2H-aluminium nitride, Os_Al, charge +3, spin 1, about C3v symmetry, nucleus: N with 1 Os at 1.90 Å and 3 Al at 2.01 Å, 1.9 Å from the atom with the most spin by PBEsol on HSE06 geometries -> ¹⁴N Fermi contact hyperfine constant 0.03 MHz, ¹⁴N anisotropic hyperfine constant b (A∥ = a + 2b) -2.50 MHz, quadrupolar coupling constant CQ for nitrogen-14 1.75 MHz, site spin magnetisation (Voronoi-cell integration) 0.187 electrons
wurtzite GaN in P63mc, F on N's site next to Fe on Ga's site, charge +2, spin 5/2, about Cs symmetry, nucleus: N with 1 Fe at 1.92 Å and 3 Ga at 1.95 to 1.97 Å, 1.92 Å from the atom with the most spin by r²SCAN on HSE06 geometries (remark: in a test radical the isotropic part was over 25% off the all-electron value) -> ¹⁴N Fermi contact hyperfine constant 5.98 MHz, ¹⁴N anisotropic hyperfine constant b (A∥ = a + 2b) 0.93 MHz
hexagonal boron nitride, B_N–B_N center, at the measured lattice, charge -1, spin 1/2, about Cs symmetry, nucleus: N with 3 B at 1.46 to 1.51 Å, 2.74 Å from the atom with the most spin, mean of 2 alike by r²SCAN on HSE06 geometries (remark: in a test radical the isotropic part was over 25% off the all-electron value) -> ¹⁴N Fermi contact hyperfine constant 1.16 MHz, ¹⁴N anisotropic hyperfine constant b (A∥ = a + 2b) 0.59 MHz